Calculated properties

a-SiO₂ (4.1 OH/nm²), reaction [C2H3O2]* + Mo(PhEt)2 → [C2H3O2]Mo(PhEt)* + PhEt (Mo(PhEt)2 = bis(ethylbenzene)molybdenum) at a full inhibitor layer of acetic acid (bound by AcOH + OH* → C2H3O2* + H2O; 3.4 per nm²), less one molecule per cell,, surface cell area 1.45 nm², p = 10 Pa
functional: transition-state theory on HSE06-D3(BJ)//r²SCAN+rVV10
remark: not checked against measurements; a structure isn't fully relaxed; from a constrained structure, not a true saddle; one patch of a glass that a learned potential made; the constraint may raise the top; the products lie above the transition state; the separated products may be too high; the slab has a lower form; with estimated vibrations
log10 of the net rate per site in s⁻¹, ignoring competing reactions (150 °C): -20.4
log10 of the net rate per site in s⁻¹, ignoring competing reactions (250 °C): -16.2
log10 of the net rate per site in s⁻¹, ignoring competing reactions (350 °C): -13.4

a-HfO₂ (6.7 OH/nm²), reaction O-[C3H9Si]* + Hf(NMe2)4 → O-Hf(NMe2)3* + [C3H9Si]NMe2 (Hf(NMe2)4 = tetrakis(dimethylamido)hafnium) at a full inhibitor layer of (diethylamino)trimethylsilane (bound by SiMe3(NEt2) + H* → SiC3H9* + C4H11N; 2.5 per nm²), surface cell area 1.19 nm², p = 10 Pa
functional: transition-state theory on ωB97M-V//r²SCAN+rVV10
remark: not checked against measurements; an unconfirmed saddle; one patch of a glass that a learned potential made; other bonds change too; with estimated vibrations
log10 of the net rate per site in s⁻¹, ignoring competing reactions (150 °C): -17.5
log10 of the net rate per site in s⁻¹, ignoring competing reactions (250 °C): -15.6
log10 of the net rate per site in s⁻¹, ignoring competing reactions (350 °C): -14.3

NH₂/NH-terminated amorphous Si₃N₄ (4.3 NH₂/nm², 4.3 NH/nm²), reaction N-H* + Ru(tmm)(CO)3 → N-Ru(CO)3(tmm·H)* (Ru(tmm)(CO)3 = tricarbonyl(trimethylenemethane)ruthenium) at a full inhibitor layer of 1,2,4-triazole (bound by triazole + NH2* → C2H2N3* + NH3; 3.4 per nm²), less one molecule per cell,, surface cell area 1.16 nm², p = 10 Pa
functional: transition-state theory on rev-vdW-DF2//r²SCAN+rVV10
remark: not checked against measurements; its edge-sharing tetrahedra may be unusually reactive; one patch of a glass that a learned potential made; the product can fall back, so it assumes a further step that takes 1 s; the slab has a lower form; with estimated vibrations
log10 of the net rate per site in s⁻¹, ignoring competing reactions (150 °C): -19.2
log10 of the net rate per site in s⁻¹, ignoring competing reactions (250 °C): -18.2
log10 of the net rate per site in s⁻¹, ignoring competing reactions (350 °C): -17.4

Cu₂O(100) model of the Cu native oxide, with 5.6 bridging OH sites per nm², reaction [C2H3O2]* + Ru(EtCp)2 → EtCp* + [C2H3O2]Ru(EtCp)* (Ru(EtCp)2 = bis(ethylcyclopentadienyl)ruthenium) at a full inhibitor layer of acetic acid (bound by AcOH + OH* → C2H3O2* + H2O; 5.6 per nm²), surface cell area 1.43 nm², p = 10 Pa
functional: transition-state theory on optB88-vdW//r²SCAN+rVV10
remark: not checked against measurements; a higher saddle may lie on the way; a surface atom is drawn up, over an unknown barrier; no saddle was found; the product can fall back, so it assumes a further step that takes 1 s; the products lie above the transition state; with estimated vibrations
log10 of the net rate per site in s⁻¹, ignoring competing reactions (150 °C): -53.8
log10 of the net rate per site in s⁻¹, ignoring competing reactions (250 °C): -46.1
log10 of the net rate per site in s⁻¹, ignoring competing reactions (350 °C): -40.9

bare (111) face of copper, reaction Co(CO)3(NO) → Co(CO)2(NO)* + CO*, surface cell area 0.88 nm², p = 10 Pa
functional: transition-state theory on rev-vdW-DF2//r²SCAN+rVV10
remark: this method missed its lab check on sticking probabilities; the product can fall back, so it assumes a further step that takes 1 s
log10 of the net rate per site in s⁻¹, ignoring competing reactions (150 °C): 0.4
log10 of the net rate per site in s⁻¹, ignoring competing reactions (250 °C): -2.2
log10 of the net rate per site in s⁻¹, ignoring competing reactions (350 °C): -3.9
log10 of the net rate per site in s⁻¹, ignoring competing reactions (450 °C): -5.1

bare W(110), reaction HfCl4 → HfCl3* + Cl* at a full inhibitor layer of butyltrihydroxysilane (bound by Si(nBu)(OH)3 → SiC4H11O3* + ½ H2; 5.4 per nm²), less one molecule per cell,, 1.48 nm² cell, gas at 10 Pa
functional: transition-state theory on optB88-vdW//r²SCAN+rVV10
remark: not checked against measurements; from a constrained structure, not a true saddle; the final products' energy is unknown; the inhibitors move aside, over an unknown barrier; the reference layer relaxed to a lower form; the top may be a constrained point on the way into the layer; with estimated vibrations
log10 of the net rate per site in s⁻¹, ignoring competing reactions (150 °C): -25.0
log10 of the net rate per site in s⁻¹, ignoring competing reactions (250 °C): -20.4
log10 of the net rate per site in s⁻¹, ignoring competing reactions (350 °C): -17.3

a-Al₂O₃ (7.2 OH/nm²), reaction O-H* + MoCl5 → O-MoCl4* + HCl at a full inhibitor layer of dichlorodimethylsilane (bound by SiMe2Cl2 + H* → SiC2H6Cl* + HCl; 3.6 per nm²), surface cell area 1.11 nm², p = 10 Pa
functional: transition-state theory on rev-vdW-DF2//r²SCAN+rVV10
remark: not checked against measurements; from a constrained structure, not a true saddle; one patch of a glass that a learned potential made; the final products' energy is unknown; the slab has a lower form; with estimated vibrations
log10 of the net rate per site in s⁻¹, ignoring competing reactions (250 °C): -44.2
log10 of the net rate per site in s⁻¹, ignoring competing reactions (400 °C): -34.9
log10 of the net rate per site in s⁻¹, ignoring competing reactions (550 °C): -29.0

bare (0001) face of ruthenium, reaction Ru(EtCp)2 → C14H17Ru* + H* (by C-H scission; Ru(EtCp)2 = bis(ethylcyclopentadienyl)ruthenium) at a full inhibitor layer of thiophene (bound by thiophene → C4H4S*; 2.5 per nm²), less one molecule per cell,, surface cell area 1.57 nm², p = 10 Pa
functional: transition-state theory on optB88-vdW//r²SCAN+rVV10
remark: not checked against measurements; an unconfirmed saddle; assumes that the H is carried off; with estimated vibrations
log10 of the net rate per site in s⁻¹, ignoring competing reactions (150 °C): 4.1
log10 of the net rate per site in s⁻¹, ignoring competing reactions (250 °C): 3.6
log10 of the net rate per site in s⁻¹, ignoring competing reactions (350 °C): 2.9

pristine TiN(100), reaction WF6 → WF6* (between the inhibitors) at a full inhibitor layer of butanethiol (bound by BuSH → C4H9S* + ½ H2; 5.6 per nm²), less one molecule per cell,, surface cell area 1.78 nm², p = 10 Pa
functional: transition-state theory on optB88-vdW//r²SCAN+rVV10
remark: not checked against measurements; from a constrained structure, not a true saddle; the inhibitors move aside, over an unknown barrier; the product can fall back, so it assumes a further step that takes 1 s; the reference layer relaxed to a lower form; the top may be a constrained point on the way into the layer; with estimated vibrations
log10 of the net rate per site in s⁻¹, ignoring competing reactions (250 °C): 0.5
log10 of the net rate per site in s⁻¹, ignoring competing reactions (400 °C): -2.7
log10 of the net rate per site in s⁻¹, ignoring competing reactions (550 °C): -4.8

a-TiO₂ (4.1 OH/nm²), reaction O-H* + Ru(tmm)(CO)3 → O-Ru(CO)3(tmm·H)* (Ru(tmm)(CO)3 = tricarbonyl(trimethylenemethane)ruthenium) at a full inhibitor layer of aniline (bound by aniline + OH* → C6H6N* + H2O; 2.7 per nm²), less one molecule per cell,, surface cell area 1.46 nm², p = 10 Pa
functional: transition-state theory on r²SCAN+rVV10
remark: not checked against measurements; an unconfirmed saddle; one patch of a glass that a learned potential made; the product can fall back, so it assumes a further step that takes 1 s; with estimated vibrations
log10 of the net rate per site in s⁻¹, ignoring competing reactions (150 °C): -4.9
log10 of the net rate per site in s⁻¹, ignoring competing reactions (250 °C): -6.3
log10 of the net rate per site in s⁻¹, ignoring competing reactions (350 °C): -7.6

bare (110) face of molybdenum, reaction SiH2(NEt2)2 → SiH(NEt2)2* + H* (SiH2(NEt2)2 = bis(diethylamino)silane) at a full inhibitor layer of butanethiol (bound by BuSH → C4H9S* + ½ H2; 5.9 per nm²), surface cell area 1.54 nm², p = 10 Pa
functional: transition-state theory on r²SCAN+rVV10
remark: not checked against measurements; a surface atom is drawn up, over an unknown barrier; from a constrained structure, not a true saddle; the final products' energy is unknown; with estimated vibrations
log10 of the net rate per site in s⁻¹, ignoring competing reactions (150 °C): -74.6
log10 of the net rate per site in s⁻¹, ignoring competing reactions (250 °C): -60.9
log10 of the net rate per site in s⁻¹, ignoring competing reactions (350 °C): -51.6

amorphous MoO₃ with 4.1 OH/nm² (model of the native oxide on Mo), reaction [C4H9O3P]H* + HfCl4 → [C4H9O3P]HfCl3* + HCl at a full inhibitor layer of butylphosphonic acid (bound by BuPO3H2 + OH* → PC4H10O3* + H2O; 3.4 per nm²), surface cell area 1.46 nm², p = 10 Pa
functional: transition-state theory on rev-vdW-DF2//r²SCAN+rVV10
remark: not checked against measurements; a chelated product may be lower; a structure isn't fully relaxed; from a constrained structure, not a true saddle; one patch of a glass that a learned potential made; with estimated vibrations
log10 of the net rate per site in s⁻¹, ignoring competing reactions (150 °C): 4.2
log10 of the net rate per site in s⁻¹, ignoring competing reactions (250 °C): 4.1
log10 of the net rate per site in s⁻¹, ignoring competing reactions (350 °C): 4.1